Calculated properties

compound  space group  system  theory  remark  surface energy [J/m²]
tetragonal C₄ScTa₄(310) surface  I4/m  -  r²SCAN  -  2.08
tetragonal Ge₂Rh₂Y(105) surface  I4/mmm  -  GGA-PBEsol  -  1.48
Mg3ZnSe4  Pmn21  (110) surface  r²SCAN+rVV10  -  0.56
triclinic O₄₈Ru₁₅Sr₁₆(010) surface  P-1  -  r²SCAN  -  1.25
tetragonal Be₂MnSi(110) surface  I-4m2  -  r²SCAN  -  2.34
monoclinic Ba₃In₂O₁₆P₄(102) surface  P2₁/c  -  r²SCAN  -  0.87
FeAsS  P21/c  (010) surface, no spin  r²SCAN+rVV10  -  1.57
Nb5W4  I4/mmm  (301) surface  r²SCAN  -  2.78
orthorhombic HfN₅Sc₄(105) surface  Immm  -  r²SCAN  -  1.47
rhombohedral Ca₄FeO₆(12-32) surface  R-3c  -  r²SCAN  -  1.03
orthorhombic ordered Mg₀.₂₅Zn₀.₇₅S(010) surface  Pmn2₁  -  r²SCAN  -  0.50
rhombohedral INdS(0001) surface  R-3m  -  r²SCAN+rVV10  -  0.10
cubic Co₃Mo₃N(100) surface  Fd-3m  -  r²SCAN+rVV10  -  3.29
orthorhombic CuSSb(201) surface  Pnma  -  r²SCAN  -  0.34
tetragonal Cu₃Pd₄Si(114) surface  I4/mmm  -  r²SCAN  -  1.47
orthorhombic AsCaFeO₅(120) surface  P2₁2₁2₁  -  r²SCAN+U  -  0.83
orthorhombic Cd₃Se₄TeZn₂(110) surface  Imm2  -  r²SCAN  -  0.46
triclinic In₅Sb₃SnTe(2-10) surface  P1  -  r²SCAN  -  0.44
rhombohedral Pb₃Se₄(11-23) surface  R-3m  -  r²SCAN+rVV10  -  0.29
D022 TaPd3  I4/mmm  (001) surface  DFT-LDA  -  2.61
hexagonal CaCdPb(11-20) surface  P-62m  -  r²SCAN  -  0.70
Ba24NiZr5O36  P-3  (10-11) surface, no spin  r²SCAN  -  0.78
hexagonal GaIrTh(21-31) surface  P-62m  -  r²SCAN  -  1.48
monoclinic Pd₅Se₄(001) surface  P2₁/c  -  r²SCAN+rVV10  -  0.78
ZrCuSiP  P4/nmm  (001) surface  r²SCAN  -  1.67
rhombohedral Cd₃PdRb(11-20) surface  R-3m  -  r²SCAN+rVV10  perhaps lowered by a distortion  0.65
BeZnGe2As4  I-4  (112) surface  r²SCAN  may be polar  0.92
rhombohedral As₂STe₂(0001) surface  R-3m  -  r²SCAN+rVV10  -  0.17
orthorhombic Cd₄PdSr(111) surface  Pmma  -  r²SCAN  -  0.77
rhombohedral Cu₁₀MgY(10-14) surface  R3m  -  r²SCAN  -  1.51
tetragonal Nb₃Sb₂Te₅(212) surface  P4₂/mnm  -  r²SCAN  -  0.91
tetragonal Hg₄Mg₇S₁₆SnZn₄(101) surface  I-4  -  r²SCAN  -  0.46